Computed values

- Sr2BN2F (Pnma), N on F's site: DFT-HSE06 transition level ε(+1/0) measured from the VBM 1.37 eV, transition level ε(+1/0) measured down from the CBM 2.37 eV, transition level ε(0/-1) measured from the VBM 2.31 eV, transition level ε(0/-1) measured down from the CBM 1.43 eV, transition level ε(-1/-2) measured from the VBM 2.35 eV, transition level ε(-1/-2) measured down from the CBM 1.39 eV
- VO2 (Pnma), neutral O vacancy, site 4c at 0.45 0.25 0.58, O-rich: r2SCAN+U change in total magnetization 2 Bohr magnetons
- Eu2Ge(001) slab (Pnma, no. 62), Eu-terminated, with Ge beneath: DFT-r2SCAN azimuthally averaged tensile surface stress 0.1 N/m
- CdAg2GeS4 (Pmn21, no. 31), silver-site strontium (SrAg): DFT-HSE06 (remark: further charges may be stable) transition level ε(+1/0) measured from the VBM 1.73 eV, transition level ε(+1/0) measured down from the CBM 0.03 eV